First-principles data

Ga5AsSb4 (Cm) was studied in r²SCAN, where its hole conductivity effective mass (directional harmonic mean) equals 0.058 m_0.
Within PBEsol, ZnHfO2F2 (Cm) (remark: doubtful) is found to have a hole conductivity effective mass (directional harmonic mean) of 3.073 m_0.
A free-standing 2D crystal of β-MgCl2 (P-3m1) (2-layer-thick film) was studied in LDA, where its hole conductivity effective mass (directional harmonic mean) equals 4.873 m_0.
Within r²SCAN, Y2Al3InN6 (C2/m) (remark: doubtful) is found to have a hole conductivity effective mass (directional harmonic mean) of 0.550 m_0.
Within PBE, ordered Sn0.0625Ge0.3125Si0.625 (P1) is found to have a hole conductivity effective mass (directional harmonic mean) of 0.144 m_0 and a mixing enthalpy with respect to Cm Sn3Si5 and Cm Ge3Si5 of 11.75 meV per atom.
W2MoS5Se (Cm) was studied in PBE+D3(BJ), where its hole conductivity effective mass (directional harmonic mean) equals 0.680 m_0.
ScTaO4 (Cmc21) was studied in PBEsol (remark: doubtful), where its hole conductivity effective mass (directional harmonic mean) equals 1.452 m_0.
Within PBEsol, HgIn2Se4 (C2) is found to have a hole conductivity effective mass (directional harmonic mean) of 0.153 m_0.
A free-standing 2D crystal of Ge2CO2 (I-4m2) (1 ML) was studied in LDA, where its hole conductivity effective mass (directional harmonic mean) equals 0.652 m_0.
Within PBEsol, La2BrCl5 (Pm) (remark: doubtful) is found to have a hole conductivity effective mass (directional harmonic mean) of 1.081 m_0.
Within PBE, Cs2Al2SO3 (R-3m) is found to have a hole conductivity effective mass (directional harmonic mean) of 1.881 m_0, a GH of 34.56 GPa, a VRH Young's modulus of 88.00 GPa, a highest Γ-point phonon frequency of the simulation cell of 884.3 cm⁻¹, a Poisson's ratio νH in the Hill approximation of 0.273 and a polycrystalline longitudinal elastic wave velocity vl of 5.287 km/s.
Within PBE, ordered Mg0.25Cd0.5Zn0.25Te (Cm) is found to have a hole conductivity effective mass (directional harmonic mean) of 0.217 m_0, a GH of 14.67 GPa, a VRH Young's modulus of 38.82 GPa, a Poisson's ratio νH in the Hill approximation of 0.323 and a polycrystalline longitudinal elastic wave velocity vl of 3.343 km/s.
Within r²SCAN, sulvanite-type Cu3TaS4 (P-43m) is found to have a hole conductivity effective mass (directional harmonic mean) of 0.821 m_0.
Within LDA, a free-standing 2D crystal of CdI2-type MgI2 (1 ML) is found to have a hole conductivity effective mass (directional harmonic mean) of 0.921 m_0.
Within PBEsol, Al4SbPAs2 (Pm) is found to have a hole conductivity effective mass (directional harmonic mean) of 0.355 m_0, a GH of 37.50 GPa, a VRH Young's modulus of 95.38 GPa, a highest Γ-point phonon frequency of the simulation cell of 399.5 cm⁻¹ and a mixing enthalpy with respect to Pmn21 Al2PAs and Pmn21 Al2SbAs of 18.86 meV per atom.
Within revPBE+D3(BJ), Cs2PbSnI5Br (Pmmm) is found to have a hole conductivity effective mass (directional harmonic mean) of 0.072 m_0.
BiSbSTe2 (R3m) was studied in LDA, where its hole conductivity effective mass (directional harmonic mean) equals 0.118 m_0.
Within PBE+D3(BJ), a sheet of 2H-WSSe (P63mc) (2 layers) is found to have a hole conductivity effective mass (directional harmonic mean) of 1.062 m_0.
A free-standing 2D crystal of 3R-MoSe2 (3-layer-thick film) was studied in LDA, where its hole conductivity effective mass (directional harmonic mean) equals 0.943 m_0.
Within rev-vdW-DF2, a sheet of alpha-Hg2MoO4 (C2/c) (2 layers) is found to have a hole conductivity effective mass (directional harmonic mean) of 0.911 m_0.
A free-standing 2D crystal of monoclinic GeAs (2-layer-thick film) was studied in rev-vdW-DF2, where its hole conductivity effective mass (directional harmonic mean) equals 0.485 m_0.
Within r²SCAN, Ba5Ta2Nb2O15 (P-3m1) (remark: doubtful) is found to have a hole conductivity effective mass (directional harmonic mean) of 1.565 m_0.
Within AM05+U, Sr2MnSnO6 (P-3m1) is found to have a hole conductivity effective mass (directional harmonic mean) of 1.787 m_0 and a maximum local spin moment of 3.121 μB.
Within PBE+D3(BJ), a free-standing 2D crystal of Zr3S4Se2 (C2/m) (2-layer-thick film) is found to have a hole conductivity effective mass (directional harmonic mean) of 0.219 m_0.